DFT results

formula, space group, case, method, ionization energy [eV]
SnPtS2Se2, C2/m, "2D sheet, 2-layer", rev-vdW-DF2, 6.0